Calculated properties

Zr2Bi (I4/mmm) by r²SCAN+rVV10 -> volume per atom 24 Å^3/atom
CaHg2 (P6/mmm) by r2SCAN -> volume per atom 25 Å^3/atom
thallium pertechnetate (TlTcO4) (P2_1/c) by r²SCAN+rVV10 -> volume per atom 17 Å^3/atom
SnAsBr (P3m1) by r²SCAN+rVV10 -> volume per atom 28 Å^3/atom
yttrium metaborate (YB3O6) (Pca2_1) by r²SCAN+rVV10 -> volume per atom 8 Å^3/atom
LiICl6 (R-3) by r²SCAN+rVV10 -> volume per atom 24 Å^3/atom
Na2ZrBr6 (P-31m) by rev-vdW-DF2 -> volume per atom 31 Å^3/atom
PbLuCuSe3 (Cmcm) by HSE06 -> volume per atom 24 Å^3/atom
OsGa3 (P42/mnm) by r2SCAN -> volume per atom 18 Å^3/atom
LiTcAl2 (Fm-3m) by r2SCAN -> volume per atom 14 Å^3/atom
YRu3Si2 (P6/mmm) by r2SCAN -> volume per atom 16 Å^3/atom
Ba2ZnTeO6 (R-3m) by HSE06 -> volume per atom 14 Å^3/atom
rubidium tin bromide (RbSnBr3) (R3c) by r²SCAN+rVV10 -> volume per atom 37 Å^3/atom
Ra3Pb2Se2 (R-3m) by r²SCAN+rVV10 -> volume per atom 39 Å^3/atom
NaCoZnH6 (P3m1) by r2SCAN -> volume per atom 12 Å^3/atom
OsCu2AlSi (I4mm) by r2SCAN -> volume per atom 12 Å^3/atom